{"compound": "Sc2GaAl3N6", "space_group": "#8", "system": "neutral N vacancy defect (v_{N}) (next to 1 Al, 1 Ga and 2 Sc), 36-atom supercell", "method": "GGA-PBE", "theoretical maximum gap around the Fermi energy [eV]": 1.346, "theoretical electronic gap between occupied and empty levels [eV]": 0.160}